DFT results

Formula, Space group, Case, Method, Remark, Result
Pd2NiPtGe2, P-4m2, -, LDA, -, density of states within about 0.2 eV of the Fermi level 0.192 states/eV per atom
orthorhombic TaMnNi5Rh, Pmmm, +1.6% [010] uniaxial strain, r2SCAN, -, "density of states within about 0.2 eV of the Fermi level 0.660 states/eV per atom; spin polarisation near the Fermi level -36.73 %; largest spin moment on one atom 3.831 μB; energy relative to the unstrained cell 2.531 meV/atom; uniaxial stress, positive in tension 3.963 GPa"
orthorhombic InAsSTe2, Imm2, in the unit cell of InSbSTe2, r2SCAN, doubtful, density of states within about 0.2 eV of the Fermi level 0.449 states/eV per atom
tetragonal MoNiCuAl, P4mm, -, PBEsol, -, density of states within about 0.2 eV of the Fermi level 0.517 states/eV per atom; mean Fermi velocity 4.555 10⁵ m/s
ScInTe2, R-3m, -, LDA (VWN), -, density of states within about 0.2 eV of the Fermi level 0.239 states/eV per atom; mean Fermi velocity 2.585 10⁵ m/s
tetragonal Ta3Cr5, P4/mmm, -, LDA, -, density of states within about 0.2 eV of the Fermi level 0.613 states/eV per atom
cubic NbFe4Rh, F-43m, AFM ↑↑↓↓, WC, -, density of states within about 0.2 eV of the Fermi level 1.706 states/eV per atom; largest spin moment on one atom 1.464 μB; energy relative to the parallel start 164.7 meV per Fe atom
cubic Ru7Co, Fm-3m, -, LDA (VWN), -, density of states within about 0.2 eV of the Fermi level 1.072 states/eV per atom
monoclinic Ag2CdPbO4, P2/m, -, WC, -, density of states within about 0.2 eV of the Fermi level 0.234 states/eV per atom
LiCoN, Pmn21, "+4.5% biaxial strain in the (010) plane, other dimensions held", PBEsol, -, "density of states within about 0.2 eV of the Fermi level 0.591 states/eV per atom; energy relative to the unstrained cell 28.01 meV/atom; mean in-plane stress, positive in tension 9.693 GPa"
cubic Pt7Al, Fm-3m, at p = 6 GPa, LDA, doubtful, density of states within about 0.2 eV of the Fermi level 1.012 states/eV per atom
ScFe5, P6/mmm, -, PBEsol, -, density of states within about 0.2 eV of the Fermi level 0.891 states/eV per atom; spin polarisation near the Fermi level 2.66 %; largest spin moment on one atom 1.910 μB